Calculated properties

| Crystal | Symmetry | Theory | Absorption cross section per particle volume (C_abs/V) for a small sphere immersed in water, 400 to 700 nm [μm²/μm³] | Absorption cross section per particle volume (C_abs/V) for a small sphere immersed in water, 700 to 1350 nm [μm²/μm³] |
|---|---|---|---|---|
| Ca2Mg3Ir2Ga | No. 8 | r2SCAN meta-GGA | 20 | 6.6 |